Simulation summary

interfacial Ta in the Mo(110)/Ti-TiN(111) coincidence interface (Ti-terminated TiN) (areal solute density 1/0.98 nm⁻², commensurate 14:13 surface cells, θ = 0.8°, ε(TiN) = 0.2%, -2.7%) was studied in PBEsol (remark: not checked against measurements; an idealized interface, with no sites tried inside the TiN), where its E_seg,min (from a bulk Mo substitutional site, negative if bound) equals 0.07 eV.

Within PBEsol, Re at the Σ3 (112)[1-10] symmetric tilt grain boundary in bcc Mo (one solute atom per 0.73 nm²) (remark: the same calculation in r2SCAN missed its lab check) is found to have an E_seg,min (from a bulk Mo substitutional site, negative if bound) of -0.15 eV.

Within r²SCAN, S at the coincidence interface of Mo(110) with β-Si3N4(0001) (substituting for Mo 1.2 Å from the interface plane, one solute atom per 1.05 nm², matched at 15:2 surface cells, rotated by 19.5°, Si3N4 strained by 3.6% and 1.5%) (remark: not checked against measurements; an idealized interface, with no sites tried inside the Si3N4) is found to have a segregation energy relative to a substitutional site in bulk Mo (negative = favorable segregation) of -1.78 eV.

W at the coincidence interface of Mo(110) with N-terminated wurtzite AlN(000-1) (one solute atom per 0.84 nm², matched at 6:5 surface cells, rotated by 19.5°, AlN strained by 1.4% and -0.6%) was studied in r²SCAN (remark: not checked against measurements; an idealized interface, with no sites tried inside the AlN), where its E_seg,min (from a bulk Mo substitutional site, negative if bound) equals -0.01 eV.

Within r²SCAN, Co segregant at the Ta-terminated Mo(110)/WC-type TaN(0001) coincidence interface (on the most strongly compressed Mo site, 1.05 nm²/solute, 15:14 matched surface cells, rotated 0.4°, TaN strained by 1.4%/-0.7%) (remark: not checked against measurements; an idealized interface, with no sites tried inside the TaN) is found to have a segregation energy relative to a substitutional site in bulk Mo (negative = favorable segregation) of 0.17 eV.

Ti at the coincidence interface of Mo(110) with Si-terminated 3C-SiC(111) (substituting on the most open Mo site, one solute atom per 0.84 nm², matched at 6:5 surface cells, rotated by 19.5°, SiC strained by 2.3% and 0.2%) was studied in r²SCAN (remark: not checked against measurements; an idealized interface, with no sites tried inside the SiC), where its segregation energy relative to a substitutional site in bulk Mo (negative = favorable segregation) equals -0.19 eV.

Re at the coincidence interface of Mo(110) with bcc Ta(110) (one solute atom per 0.63 nm², matched at 9:8 surface cells, rotated by 19.5°, Ta strained by 1.1% and 1.1%) was studied in RPBE (remark: not checked against measurements; an idealized interface, with no sites tried inside the Ta; an atom of the conductor has entered the other material), where its E_seg,min (from a bulk Mo substitutional site, negative if bound) equals -0.49 eV.